Simulation summary

Si vacancy with 2 added H near the amorphous SiO₂/amorphous InGaZnO₄ interface, 1.8 Å from interface 1 on the amorphous SiO₂ side | HSE06 (remark: one site in one model) | net spin moment (charge state -2): 0.00 μB
regular C-C bond with an added Cl atom near the SiO₂/polar-face 4H-SiC interface (model 4), 4H-SiC(0001) Si-face/SiO₂, interface no. 1, 1.1 Å on the semiconductor side | HSE06 (remark: one site in one model; the passivant doesn't stay bonded at the defect; its depth differs with its charge) | net spin moment (charge state -1): 0.00 μB | length of the Cl atom's shortest bond, to Si (charge state -1): 2.421 Å | intrinsic atomic orbital (IAO) charge of the Cl atom (charge state -1): -0.54 e
interstitial H near the orthorhombic HfO₂(100)/amorphous SiO₂ interface, 2.8 Å deep in the amorphous SiO₂ measured from interface #2, number of bonds: 1 to O for charge +1 e, 1 to Hf and 1 to Si for charge -1 e | HSE06 (remark: one site in one model; its depth differs with its charge) | net spin moment (charge state -1): 0.00 μB | length of the H atom's shortest bond, to Si (charge state -1): 1.637 Å | intrinsic atomic orbital (IAO) charge of the H atom (charge state -1): -0.28 e